Computed values

We ran r2SCAN meta-GGA on Ca2Pt3Ga4Sn in P-4m2 and found that its calculated energy gap is 0.00 eV.